Calculated properties

* CuGePS (Pca21, #29): DFT-r2SCAN ΔEf -0.29 eV/atom
* intermetallic Sc5In7Sn8 (P4/m, #83): DFT-r2SCAN ΔEf -0.30 eV/atom
* CdCu2SiTe2Se2 (Fmm2, #42): r2SCAN+rVV10 ΔEf -0.31 eV/atom
* CoZr4As6O24 (Pc, #7): r2SCAN+U ΔEf -2.26 eV/atom